First-principles data

compound	case	method	remark	result
one N atom replacing one O atom in a-InGaZnO4	mean over sites, Fermi level at the conduction band minimum, against ½N2 and ½O2	HSE06	a learned potential made the glass; not checked against measurements, and a related check on crystals missed; a single hole may be bound too weakly	E_f (q = 0) 4.71 eV
CH2CC adsorbed on Si-terminated PtSi(011) (axes b < a < c)	-	rev-vdW-DF2	this method missed its lab check	formation energy w.r.t. CH4(g) + H2(g) 4.12 eV
SiH2Cl adsorbed on Si-terminated tetragonal MoSi2(112) precovered with 4.0 N(CH3)2 per nm²	1.24 nm² cell	rev-vdW-DF2	this method missed its lab check on clean surfaces	E_f [SiH4(g)/HCl(g)/H2(g) reference] -1.21 eV
cyclo-C(C)CCHCHCH adsorbed on Ru(0001)	-	rev-vdW-DF2	this method missed its lab check	formation energy w.r.t. CH4(g) + H2(g) 6.04 eV
SiF2N(CH3)2* on mixed Ru/Si-terminated RuSi(110) (CsCl structure)	-	r²SCAN+rVV10//rev-vdW-DF2	the same calculation in rev-vdW-DF2 missed its lab check	formation energy against CH4(g), NH3(g), SiH4(g), HF(g) and H2(g) -2.89 eV
SiH2CH2CHCH2 adsorbed on Si-terminated IrSi(011) (axes b < a < c)	-	rev-vdW-DF2	this method missed its lab check	E_f [CH4(g)/SiH4(g)/H2(g) reference] 0.59 eV
CHCHCHC_ads on iridium (111)	-	optB88-vdW//rev-vdW-DF2	the same calculation in rev-vdW-DF2 missed its lab check	formation energy w.r.t. CH4(g) + H2(g) 3.73 eV
an O vacancy near the interface of SiO2 on Si0.75Ge0.25(001) strained to Si	0.3 Å into the Si0.75Ge0.25 from interface 1, at a site bonded to 2 Si, Fermi level at the VBM of Si0.75Ge0.25, against O2 molecules	r²SCAN	one site in one model; not checked against measurements	E_f (q = 0) 5.16 eV
CH3N adsorbed on Si-terminated ZrSi2(021) (axes c < a < b)	-	RPBE//rev-vdW-DF2	the same calculation in rev-vdW-DF2 missed its lab check	E_f [CH4(g)/NH3(g)/H2(g) reference] 0.70 eV
CCHCHC adsorbed on the (131) surface of C54-phase TiSi2 with mixed Si/Ti termination (lattice parameters a < b < c)	-	optB88-vdW//rev-vdW-DF2	the same calculation in rev-vdW-DF2 missed its lab check	formation energy w.r.t. CH4(g) + H2(g) 4.25 eV
interstitial F in amorphous In-Zn-O with an In/Zn atomic ratio of 5/1	at a site where it rests at charge -1 as a fluoride ion, with F bonded to In at 2.16 Å, In at 2.20 Å, Fermi level at the conduction band minimum, against ½F2	HSE06 (relaxed in HSE06)	a learned potential made the glass; not checked against measurements; one site in one model	E_f (q = -1) -2.95 eV
N on O's site in amorphous In2O3	at an O site originally bonded to In at 2.09 Å, In at 2.14 Å, In at 2.17 Å, Fermi level at the conduction band minimum, against ½N2 and ½O2	DD-PBE0	a learned potential made the glass; not checked against measurements, and a related check on crystals missed; a single hole may be bound too weakly; one site in one model	E_f (q = 0) 4.36 eV
CNH2 adsorbed on W(110)	-	RPBE//rev-vdW-DF2	the same calculation in rev-vdW-DF2 missed its lab check	E_f [CH4(g)/NH3(g)/H2(g) reference] 0.95 eV
c-CH2CH2CHCHCH on IrAl(110) with mixed Al/Ir termination	-	rev-vdW-DF2	this method missed its lab check	formation energy w.r.t. CH4(g) + H2(g) 3.93 eV
V_O in amorphous Ga-Zn-O (Ga:Zn = 2:1 at. ratio)	mean over 10 sites with 3 Ga around the O site, Fermi level at the conduction band minimum, against ½O2	HSE06	a learned potential made the glass; not checked against measurements	E_f (q = 0) 4.00 eV
cyclo[CH(SiI2)CHCHCHCH] ring on Ni-terminated Ni2Si(100), δ phase, axes ordered b < a < c	-	RPBE//rev-vdW-DF2	the same calculation in rev-vdW-DF2 missed its lab check	formation energy relative to HI(g), SiH4(g), CH4(g) and H2(g) 3.63 eV
SiHCl adsorbed on Si-terminated TiSi(210) (axes b < c < a)	-	rev-vdW-DF2	this method missed its lab check	E_f [SiH4(g)/HCl(g)/H2(g) reference] -1.63 eV
adsorbed CH3CC on Si-terminated Mo5Si3(110)	-	r²SCAN+rVV10//rev-vdW-DF2	the same calculation in rev-vdW-DF2 missed its lab check	formation energy w.r.t. CH4(g) + H2(g) 3.43 eV
chain-C6 adsorbed on Ni/Si-terminated NiSi(111)	chain-C6: a chain of bare carbon atoms	r²SCAN+rVV10//rev-vdW-DF2	the same calculation in rev-vdW-DF2 missed its lab check; the surface itself rearranges	formation energy w.r.t. CH4(g) + H2(g) 12.02 eV
AlH3Cl adsorbed on Al-terminated θ-CuAl2(001)	-	r²SCAN+rVV10//rev-vdW-DF2	the same calculation in rev-vdW-DF2 missed its lab check	energy of formation from Al(s), HCl(g) and H2(g) -2.61 eV
MoO(NH2)(OH) on Mo/N-terminated β-Mo2N(001)	-	optB88-vdW//rev-vdW-DF2	the same calculation in rev-vdW-DF2 missed its lab check	formation energy referenced to solid Mo and gas-phase NH3, H2O and H2 -3.16 eV
SiI2N(C(CH3)(NCH(CH3)2))(CH(CH3)2) adsorbed on Si-terminated CoSi2(111)	-	rev-vdW-DF2	this method missed its lab check	formation energy against CH4(g), NH3(g), SiH4(g), HI(g) and H2(g) 2.87 eV
interstitial O in amorphous Ga-Zn-O with an Ga/Zn atomic ratio of 1/2	at a site where it rests at charge 0 as a peroxide ion, with O bonded to Zn at 1.97 Å, Zn at 2.04 Å, Zn at 2.20 Å, and O bonded to Zn at 2.01 Å, Ga at 2.20 Å, Zn at 2.50 Å, Fermi level at the conduction band minimum, against ½O2	HSE06 (relaxed in HSE06)	a learned potential made the glass; not checked against measurements, and a related check on crystals missed; one site in one model; includes a lasting rearrangement of the glass	E_f (q = -2) -1.45 eV
substitutional nitrogen impurity (N_O) in an amorphous oxide of In and Ga in the atomic ratio 1:1	at an O site originally bonded to Ga at 1.81 Å, In at 2.05 Å, In at 2.21 Å, Fermi level at the conduction band minimum, against ½N2 and ½O2	DD-PBE0	a learned potential made the glass; not checked against measurements, and a related check on crystals missed; one site in one model	E_f (q = +1) 5.96 eV; E_f (q = -1) 3.60 eV
C2H5 adsorbed on Hf/N-terminated HfN(100)	-	optB88-vdW//rev-vdW-DF2	the same calculation in rev-vdW-DF2 missed its lab check; the program warned about an electronic state	formation energy w.r.t. CH4(g) + H2(g) 0.50 eV
CH2C adsorbed on N/Ti-terminated TiN(100)	-	rev-vdW-DF2	this method missed its lab check	formation energy w.r.t. CH4(g) + H2(g) 3.25 eV
near-interface oxygen vacancy in a-ZrO2/a-Al2O3	3.1 Å into the amorphous ZrO2 from interface 2, at a site bonded to 2 Zr, Fermi level at the VBM of amorphous ZrO2, against O2 molecules	r²SCAN	one site in one model; a lower structure may be missing; not checked against measurements	E_f (q = +2) -0.10 eV
PH_ads on platinum (111)	-	RPBE//rev-vdW-DF2	the same calculation in rev-vdW-DF2 missed its lab check	formation energy w.r.t. PH3(g) + H2(g) -1.73 eV
SiH on Rh(111) with 7.0 preadsorbed SiCl per nm²	1.01 nm² cell	RPBE//rev-vdW-DF2	the same calculation in rev-vdW-DF2 missed its lab check on clean surfaces	formation energy w.r.t. SiH4(g) + H2(g) -1.08 eV; adsorption energy penalty vs. the clean surface (positive = weaker binding) 0.31 eV
one added water molecule (whole or as two hydroxyls) in amorphous In-Ga-Zn oxide (In:Ga:Zn = 1:3:2)	at a site beside a void where it rests at charge 0 as two hydroxyls, with O bonded to Ga at 1.94 Å, In at 2.32 Å, and O bonded to Ga at 1.89 Å, In at 2.17 Å, Fermi level at the conduction band minimum, against water vapour	DD-PBE0	a learned potential made the glass; not checked against measurements, and a related check on crystals missed; without dispersion; one site in one model	E_f (q = 0) -0.50 eV
Al(C2H5)Br* on γ-TiAl(110) with Al termination	-	r²SCAN+rVV10//rev-vdW-DF2	the same calculation in rev-vdW-DF2 missed its lab check; the slab's lower magnetic state isn't used	formation energy referenced to solid Al and gas-phase HBr, CH4 and H2 -1.08 eV
fluorine interstitial defect in amorphous In-Ga-Zn oxide of metal composition In:Ga:Zn = 1:4:1	at a site where it rests at charge -1 as a fluoride ion, with F bonded to In at 2.19 Å, In at 2.21 Å, Fermi level at the conduction band minimum, against ½F2	r²SCAN	a learned potential made the glass; not checked against measurements; one site in one model	E_f (q = -1) -3.72 eV